First-principles data

formula & symmetry & system & method & remark & result \\
\hline
Ga$_{4}$B$_{3}$P$_{7}$ & R3, No. 146 & - & hybrid DFT (HSE06) & - & cell volume per atom 16.1 Å3/atom \\
OsPbF$_{6}$ & R$\bar{3}$m, No. 166 & - & DFT (LDA) & doubtful: it includes the strain energy of another functional's geometry & ΔH$_{f}$ -2.06 eV atom⁻¹ \\
Pt$_{2}$VS$_{6}$ & P$\bar{3}$m1, No. 164 & pressure: 4 GPa & rev-vdW-DF2 & - & density of electronic states g(E) within roughly 0.2 eV on either side of the Fermi level 0.300 states/eV per atom; spin polarization P close to the Fermi level 67.64 %; largest atomic spin magnetic moment 1.244 Bohr magnetons; magnetocrystalline anisotropy per atom (positive favours an easy axis over an easy plane) 0.018 meV atom⁻¹; volumetric magnetocrystalline anisotropy K$_{mc}$ (positive for easy axis, negative for easy plane) 0.167 MJ/m³; orbital magnetic moment μ$_{L}$ of the most magnetic species -0.027 Bohr magnetons \\
Sr2CoWO6 & I4/m & - & DFT-PBEsol & - & magnetic moment per atom 0.30 μB per atom \\